Simulation summary

Crystal	System	Method	Remark	Result
O solute at the Σ19 (116)/[1$\bar{1}$0] symmetrical tilt grain boundary of bcc W	one segregated atom for every 0.62 nm² of boundary	RPBE	only its sign in r2SCAN was checked against measurements	Rice-Wang embrittlement energy per solute atom, signed negative for embrittlers and positive for cohesion enhancers, solute not redistributed after cleavage -1.67 eV
tungsten at the Σ7 (321)[$\bar{1}$11] symmetric tilt grain boundary in fcc copper	one segregated atom for every 0.96 nm² of boundary	RPBE	only its sign in r2SCAN was checked against measurements	Rice-Wang embrittlement energy per solute atom, signed negative for embrittlers and positive for cohesion enhancers, solute not redistributed after cleavage 0.93 eV
Sc at the Σ3 (110) twist grain boundary in bcc Mo	one solute atom per 0.84 nm²	r2SCAN	only its sign was checked against measurements	Δ(2γ_int) per solute atom in the Rice-Wang model, solute at its most stable site on either fracture surface (negative = embrittling) -1.21 eV; work of separation with solute minus that without, per area (solute at the most stable site of either fracture surface) -0.23 J/m^2
Mg segregated to the coincidence interface between Cu(001) and TiN(001)	1 solute per 0.83 nm², 13:9 surface unit cell match, twist angle 33.7°, TiN strain 1.5% and 1.5%	PBEsol	the same calculation in r2SCAN missed its lab check; an idealized interface, with no sites tried inside the TiN	solute-induced change in the work of separation per solute atom in the Rice-Wang model, solute on the TiN side after fracture (negative = embrittling) 1.78 eV
Mn-doped Σ3 (111)[1$\bar{1}$0] symmetric tilt grain boundary of fcc Ir	one segregated atom for every 0.77 nm² of boundary	r2SCAN	only its sign was checked against measurements	Δ(2γ_int) per solute atom in the Rice-Wang model, solute at its most stable site on either fracture surface (negative = embrittling) -0.18 eV; work of separation with solute minus that without, per area (solute at the most stable site of either fracture surface) -0.04 J/m^2
germanium at the coincidence-lattice interface of copper (111) with the (0001) face of β-phase Si$_3$N$_4$	1 solute per 0.50 nm², 9:1 surface unit cell match, twist angle 0°, Si$_3$N$_4$ strain -0.3% and -0.3%	r2SCAN	this method missed its lab check; an idealized interface, with no sites tried inside the Si3N4; the fracture surfaces are metastable; the conductor would break within itself first; holds only for this coverage, as the guest rebuilds the face; includes a transfer of charge that parted faces wouldn't have	solute-induced change in the work of separation per solute atom in the Rice-Wang model, solute on the Si$_3$N$_4$ side after fracture (negative = embrittling) -0.09 eV; change in work of separation per unit area, solute on the Si$_3$N$_4$ fracture surface -0.03 J/m^2
hcp Ru Σ7 (21$\bar{3}$0)[0001] symmetrical tilt grain boundary with Pt impurity	one segregated atom for every 0.61 nm² of boundary	r2SCAN	only its sign was checked against measurements; the host has moments that may be an artifact	Rice-Wang embrittlement energy per solute atom, signed negative for embrittlers and positive for cohesion enhancers, solute not redistributed after cleavage -0.19 eV; change in work of separation per area, solute retained at the site exposed by cleavage -0.05 J/m^2
Cu at the Ir(111)/TaN(0001) coincidence interface with N-terminated WC-type TaN	1 solute per 1.02 nm², 16:13 surface unit cell match, twist angle 13.9°, TaN strain 2.7% and 2.7%	PBEsol	the same calculation in r2SCAN missed its lab check; an idealized interface, with no sites tried inside the TaN; the fracture surfaces are metastable	solute-induced change in the work of separation per solute atom in the Rice-Wang model, solute on the TaN side after fracture (negative = embrittling) 1.08 eV
V at the coincidence interface of Mo(110) with β-Si3N4(0001)	one solute atom per 1.05 nm², matched at 15:2 surface cells, rotated by 19.5°, Si3N4 strained by 3.6% and 1.5%	r2SCAN	this method missed its lab check; an idealized interface, with no sites tried inside the Si3N4; the fracture surfaces are metastable	solute-induced change in the work of separation per solute atom in the Rice-Wang model, solute on the Mo side after fracture (negative = embrittling) 0.22 eV; change in the Griffith work of interfacial separation due to the solute (solute on the Mo fracture surface) 0.03 J/m^2
fcc Rh symmetric tilt Σ5 (210)/[001] GB with Pt solute	one segregated atom for every 0.81 nm² of boundary	r2SCAN	only its sign was checked against measurements; the host has moments that may be an artifact	Δ(2γ_int) per solute atom in the Rice-Wang model, solute at its most stable site on either fracture surface (negative = embrittling) -0.10 eV; work of separation with solute minus that without, per area (solute at the most stable site of either fracture surface) -0.02 J/m^2
Pd at the coincidence interface of Mo(110) with TiN(001)	one solute atom per 0.84 nm², matched at 12:10 surface cells, rotated by 26.2°, TiN strained by -1.9% and -4.1%	r2SCAN	this method missed its lab check; an idealized interface, with no sites tried inside the TiN; the fracture surfaces are metastable	solute-induced change in the work of separation per solute atom in the Rice-Wang model, solute on the TiN side after fracture (negative = embrittling) 1.95 eV; change in work of separation per unit area, solute on the TiN fracture surface 0.37 J/m^2
interstitial C at the coincidence interface of tetragonal MoSi2(110) with O-terminated α-quartz SiO2(0001)	1 solute per 1.59 nm², 9:7 surface unit cell match, twist angle 19°, SiO$_2$ strain 4.4% and 4%	RPBE	the same calculation in r2SCAN missed its lab check; an idealized interface, with no sites tried inside the SiO2; the partner has distorted; the conductor would break within itself first; the fracture surfaces are metastable; the bare oxygen-rich face may have a lower form	solute-induced change in the work of separation per solute atom in the Rice-Wang model, solute on the MoSi$_2$ side after fracture (negative = embrittling) -0.09 eV